Within r²SCAN with HSE06 band edges, C on O's site in CaB4O7 (Pmn21) (site 4b at 0.23 0.86 0.66, in the growth that favours it most) (remark: further charges may be stable) is found to have a formation energy with Fermi level at valence band top (charge +4) of -3.75 eV, a formation energy with Fermi level at valence band top (charge +3) of -1.74 eV, a formation energy with Fermi level at valence band top (charge +2) of -0.26 eV, a formation energy with Fermi level at valence band top (charge +1) of 1.78 eV, a formation energy with Fermi level at valence band top (charge 0) of 3.88 eV and a formation energy with Fermi level at valence band top (charge -1) of 6.87 eV.
Within r²SCAN with HSE06 band edges, Sn vacancy in Zn2Sn2As3N (C2) (in equilibrium with the phases into which the crystal would decompose) (remark: further charges may be stable) is found to have a formation energy with Fermi level at valence band top (charge +2) of 1.39 eV and a formation energy with Fermi level at valence band top (charge 0) of 1.47 eV.
Dy on the Li site in HfLiRbS₃ (No. 63) (at the allowed chemical potentials that minimize its formation energy) was studied in r²SCAN with HSE06 band edges, where its formation energy with Fermi level at valence band top (charge +2) equals -1.55 eV.
Within r²SCAN+rVV10 with HSE06 band edges, a Zn vacancy defect in As₃PSn₂Zn₂ (No. 5) (at the allowed chemical potentials that minimize its formation energy) (remark: further charges may be stable) is found to have a formation energy with Fermi level at valence band top (charge +1) of 1.73 eV, a formation energy with Fermi level at valence band top (charge 0) of 2.01 eV and a formation energy with Fermi level at valence band top (charge -2) of 2.44 eV.
Within r²SCAN with HSE06 band edges, Cl on the O site in O₅SSn₂ (No. 114) (at (0.15, 0.32, 0.44), Wyckoff 8e, for the growth condition that minimizes the defect's E_f) is found to have a formation energy with Fermi level at valence band top (charge +1) of -0.46 eV, a formation energy with Fermi level at valence band top (charge 0) of 1.79 eV and a formation energy with Fermi level at valence band top (charge -1) of 3.09 eV.
Ti on the Li site in LiNbO3-type LiO₃Ta (at the allowed chemical potentials that minimize its formation energy) was studied in r²SCAN with HSE06 band edges, where its formation energy with Fermi level at valence band top (charge +3) equals -11.88 eV, its formation energy with Fermi level at valence band top (charge +2) equals -7.96 eV, its formation energy with Fermi level at valence band top (charge +1) equals -3.39 eV and its formation energy with Fermi level at valence band top (charge -1) equals 6.56 eV.
Br on the Se site in BSe₃Tl₃ (No. 11) (defect at 4f (0.25, 0.58, 0.17), synthesis conditions under which it forms most readily) was studied in r²SCAN+rVV10 with HSE06 band edges, where its formation energy with Fermi level at valence band top (charge +1) equals 0.49 eV and its formation energy with Fermi level at valence band top (charge 0) equals 1.72 eV.
Within r²SCAN+rVV10 with HSE06 band edges, Mg vacancy in Mg2HgSe3 (Cc) (site 4a at 0.0 0.25 0.5, in the growth that favours it most) is found to have a formation energy with Fermi level at valence band top (charge +4) of 1.04 eV, a formation energy with Fermi level at valence band top (charge +3) of 0.73 eV, a formation energy with Fermi level at valence band top (charge +2) of 0.73 eV, a formation energy with Fermi level at valence band top (charge +1) of 2.05 eV, a formation energy with Fermi level at valence band top (charge 0) of 2.29 eV and a formation energy with Fermi level at valence band top (charge -1) of 2.82 eV.
Within r²SCAN with HSE06 band edges, Tm on Ba's site in BaAl4O7 (Pmn21) (in the growth that favours it most) (remark: further charges may be stable) is found to have a formation energy with Fermi level at valence band top (charge +1) of -2.09 eV, a formation energy with Fermi level at valence band top (charge 0) of 3.07 eV and a formation energy with Fermi level at valence band top (charge -1) of 9.49 eV.
Within r²SCAN+rVV10 with HSE06 band edges, N on S's site in CdAl4Sb4S (R3m) (in the growth that favours it most) is found to have a formation energy with Fermi level at valence band top (charge 0) of 3.53 eV and a formation energy with Fermi level at valence band top (charge -1) of 3.58 eV.
N on the O site in CaCrO₄ (No. 141) (at the allowed chemical potentials that minimize its formation energy) was studied in r²SCAN with HSE06 band edges, where its formation energy with Fermi level at valence band top (charge +2) equals 1.54 eV, its formation energy with Fermi level at valence band top (charge 0) equals 4.01 eV and its formation energy with Fermi level at valence band top (charge -1) equals 6.58 eV.
The O self-interstitial in CuNb₃O₈ (No. 14) (at the allowed chemical potentials that minimize its formation energy) was studied in r²SCAN with HSE06 band edges (remark: further charges may be stable), where its formation energy with Fermi level at valence band top (charge -1) equals 2.46 eV and its formation energy with Fermi level at valence band top (charge -2) equals 3.35 eV.